Computed values

ZrNb3O8 (Cm, monoclinic); PBE (remark: doubtful: the result may have an error that comes from the set-up or the analysis); d_avg (Nb site to first-shell neighbours): 2.023 angstrom